| Crystal | Space group | Theory | Result |
|---|---|---|---|
| Ba₂AuIn₃ | Cm, monoclinic | r²SCAN+SOC | volume 30.9 Å³/atom |
| ScSeF | P6₃/mmc, hexagonal | AM05 | elastic-constant Debye temperature TD 434.0 K |